{"formula": "AlYN2", "sg": "C2/m", "xc": "DFT-PBEsol", "lowest Γ-point phonon frequency excluding acoustic modes (imaginary reported as negative) [cm^-1]": -243.6, "mean high-frequency relative permittivity": 8.165, "directionally averaged long-wavelength refractive index": 2.857}
{"formula": "AgSbSe", "sg": "Pnma", "xc": "DFT-PBEsol", "lowest Γ-point phonon frequency excluding acoustic modes (imaginary reported as negative) [cm^-1]": 16.52}
{"formula": "NbMg3N3", "sg": "Cmcm", "xc": "DFT-PBEsol", "lowest Γ-point phonon frequency excluding acoustic modes (imaginary reported as negative) [cm^-1]": -37.85}
{"formula": "WNb3", "sg": "Immm", "xc": "PET-OMat-S (machine-learned potential)", "lowest Γ-point phonon frequency excluding acoustic modes (imaginary reported as negative) [cm^-1]": 132.3}
{"formula": "ScYSi", "sg": "I4/mmm", "xc": "PET-OMat-S (machine-learned potential)", "lowest Γ-point phonon frequency excluding acoustic modes (imaginary reported as negative) [cm^-1]": 112.2}
{"formula": "HfSi3C4", "sg": "Amm2", "xc": "GFN1-xTB (tight binding)", "lowest Γ-point phonon frequency excluding acoustic modes (imaginary reported as negative) [cm^-1]": 104.7}
{"formula": "InAl5NP3As2", "sg": "Pm", "xc": "PET-OMAD-S (machine-learned potential)", "lowest Γ-point phonon frequency excluding acoustic modes (imaginary reported as negative) [cm^-1]": 62.01}
{"formula": "CuCo3Hf8", "sg": "C222", "xc": "PET-OMat-S (machine-learned potential)", "lowest Γ-point phonon frequency excluding acoustic modes (imaginary reported as negative) [cm^-1]": 44.04}
{"formula": "Zn4CdMgTe6", "sg": "P3m1", "xc": "SevenNet-l3i5 (machine-learned potential)", "lowest Γ-point phonon frequency excluding acoustic modes (imaginary reported as negative) [cm^-1]": 21.76}
{"formula": "Mo2Ti2Nb3", "sg": "R-3m", "xc": "DFT-PBEsol", "lowest Γ-point phonon frequency excluding acoustic modes (imaginary reported as negative) [cm^-1]": 123.1}
{"formula": "Re5WNb2", "sg": "Imm2", "xc": "MACE-MPA-0 (machine-learned potential)", "lowest Γ-point phonon frequency excluding acoustic modes (imaginary reported as negative) [cm^-1]": 34.47}
{"formula": "CoRu3Sc2", "sg": "R-3m", "xc": "DFT-r2SCAN", "lowest Γ-point phonon frequency excluding acoustic modes (imaginary reported as negative) [cm^-1]": 114.3}
{"formula": "Mg2Pt9Au", "sg": "P4/mmm", "xc": "DFT-PBEsol", "lowest Γ-point phonon frequency excluding acoustic modes (imaginary reported as negative) [cm^-1]": 54.18}
{"formula": "Ag5Sc", "sg": "C2/m", "xc": "DFT-PBEsol", "lowest Γ-point phonon frequency excluding acoustic modes (imaginary reported as negative) [cm^-1]": 90.45}
{"formula": "Co6FeMn", "sg": "Cmmm", "xc": "DFT-PBEsol", "remark": "doubtful", "lowest Γ-point phonon frequency excluding acoustic modes (imaginary reported as negative) [cm^-1]": 146.9}
{"formula": "Mo2SnHfO10", "sg": "P-1", "xc": "DFT-PBEsol", "lowest Γ-point phonon frequency excluding acoustic modes (imaginary reported as negative) [cm^-1]": 50.86, "mean high-frequency relative permittivity": 3.725, "directionally averaged long-wavelength refractive index": 1.930}